First-principles data

TM predicts that trigonal WSn<sub>2</sub>Se<sub>4</sub>Te<sub>2</sub> [P3m1, No. 156] (remark: doubtful: it includes the strain energy of another functional's geometry) has a formation energy per atom of -0.15 eV atom⁻¹.

rev-vdW-DF2 predicts that MoReS2Te2 [P-6m2] has a formation energy per atom of -0.28 eV atom⁻¹.

RPA@r2SCAN gives tetragonal PdNb [P4/nmm, No. 129] a formation energy per atom of -0.33 eV atom⁻¹.

r2SCAN meta-GGA gives orthorhombic Mn<sub>3</sub>NP [Cmcm, No. 63] (remark: doubtful) a formation energy per atom of -0.47 eV atom⁻¹.

r2SCAN meta-GGA gives rhombohedral RhCoH<sub>6</sub> [R-3, No. 148] a formation energy per atom of 0.19 eV atom⁻¹.

r2SCAN meta-GGA predicts that orthorhombic Pd<sub>2</sub>Ag<sub>6</sub>Ru [Immm, No. 71] (remark: doubtful) has a formation energy per atom of 0.17 eV atom⁻¹.

DFT (PBEsol) gives Ge2Sn9C5 [R3m] a formation energy per atom of 0.74 eV atom⁻¹.

DFT (PBEsol) gives orthorhombic Al<sub>3</sub>Sc<sub>2</sub>P<sub>3</sub>S<sub>3</sub> [Pmm2, No. 25] a formation energy per atom of -0.99 eV atom⁻¹.

r2SCAN meta-GGA predicts that orthorhombic Fe<sub>4</sub>TiHf<sub>2</sub>Ge<sub>4</sub> [Immm, No. 71] (remark: doubtful) has a formation energy per atom of -0.35 eV atom⁻¹.

DFT (PBEsol) predicts that tetragonal ordered Ti<sub>3</sub>In<sub>0.5</sub>Ga<sub>0.5</sub>N [P4/mmm, No. 123] has a formation energy per atom of -1.06 eV atom⁻¹.

PET-OMAD-S (machine-learned potential) predicts that tetragonal AgRbC<sub>2</sub> [P4<sub>2</sub>/mmc, No. 131] has a formation energy per atom of 0.46 eV atom⁻¹.

DFT (PBEsol) predicts that rhombohedral Nb<sub>3</sub>W<sub>2</sub>C<sub>5</sub> [R-3m, No. 166] has a formation energy per atom of -0.31 eV atom⁻¹.

HSE06 hybrid DFT predicts that V7Ag [Im-3m] has a formation energy per atom of 0.21 eV atom⁻¹.

LAK predicts that trigonal Pt<sub>2</sub>TiSi<sub>6</sub> [P-3m1, No. 164] (remark: doubtful: it includes the strain energy of another functional's geometry) has a formation energy per atom of -0.25 eV atom⁻¹.

In experiments on Fe2ZnO4 (Fd-3m), the formation enthalpy is -279.8 kcal/mol (298 K). DFT (PBEsol) gives tetragonal Fe<sub>2</sub>ZnO<sub>4</sub> [I4<sub>1</sub>/amd, No. 141] a formation energy per atom of -1.30 eV atom⁻¹.

rev-vdW-DF2 gives monoclinic Hf<sub>2</sub>TaSSe<sub>5</sub> [Cm, No. 8] a formation energy per atom of -1.20 eV atom⁻¹.